Computed values

According to rVV10, a 2D sheet of Sc2Se2Te [R-3m, #166] (3-layer stack) has a mean nearest-neighbour (NN) spacing of 2.725 angstrom, a thickness excluding van der Waals radii of 25.86 angstrom and a mean spacing of neighbouring layers of 9.653 angstrom.